First-principles data

[r2SCAN+U] Ag3Fe4O8 (space group C2/m): formation enthalpy = -1.15 eV per atom
[r2SCAN+rVV10] trigonal KTaCl6 (potassium tantalum chloride) (space group P312): formation enthalpy = -1.82 eV per atom